DFT results

At the rSCAN level, L12 ZrPt3 (space group Pm-3m) shows a formation energy of -1.09 eV per atom. Experimentally, ZrPt3 (P63/mmc) has a formation enthalpy of -552 kJ/mol (298 K).

According to SevenNet-l3i5 (machine-learned potential), CaZnPH (space group R-3m, No. 166) has a formation energy of -0.70 eV per atom.